DFT results

According to DFT-PBE, Na2ZnSiO4 [Pc] (-1.2% biaxial strain in the (001) plane) has a mean electron mass of 0.42 electron masses.